Calculated properties

r2SCAN+rVV10 run on HgSe2Zr (R-3m, No. 166) finished: closest Zr–Se contact distance = 2.69 Å, closest Hg–Se contact distance = 3.55 Å
r2SCAN run on InGa2Sn2 (I4/mmm) finished: smallest gallium–gallium separation d_min = 2.45 Å, closest Ga–Sn contact distance = 2.84 Å, closest In–Sn contact distance = 3.63 Å
r2SCAN run on IrPt5Ti2 (Pbam, No. 55) finished: closest Ti–Pt contact distance = 2.71 Å, closest Ti–Ir contact distance = 2.72 Å, smallest platinum–platinum separation d_min = 2.75 Å
r2SCAN run on GaGe5Mn6Zr (P-6m2, No. 187) finished: closest Mn–Ge contact distance = 2.50 Å, closest Mn–Ga contact distance = 2.54 Å, smallest germanium–germanium separation d_min = 2.64 Å, closest Zr–Ge contact distance = 2.78 Å
r2SCAN run on Fe8Nb3Sn (P3m1, No. 156) finished: smallest iron–iron separation d_min = 2.42 Å, closest Nb–Fe contact distance = 2.79 Å, closest Fe–Sn contact distance = 2.88 Å
r2SCAN+rVV10 run on Na2Te3U (C2/m, No. 12) finished: closest U–Te contact distance = 3.06 Å, closest Na–Te contact distance = 3.13 Å
r2SCAN+rVV10 run on Cs4O3Zn (P21/c, No. 14) finished: closest Zn–O contact distance = 1.89 Å, closest Cs–O contact distance = 2.86 Å
r2SCAN run on Ba2Cu4BiSb3 (P-4m2) finished: closest Cu–Sb contact distance = 2.63 Å, closest Cu–Bi contact distance = 2.77 Å, closest Ba–Cu contact distance = 3.47 Å